[DFT (LDA)] Be-doped wurtzite Zn₀.₆₇Mg₀.₃₃O with Be on 16.7% of cation sites, no applied stress, one SQS realization with cell contents Zn₂₄Mg₁₆Be₈O₄₈, uniformly poled (one domain) (remark: not checked against measurements): piezoelectric constant e33 = 1.46 C/m², piezoelectric constant e31 = -0.66 C/m², piezoelectric constant e15 = -0.47 C/m², piezoelectric constant e31,f of a clamped film = -1.43 C/m²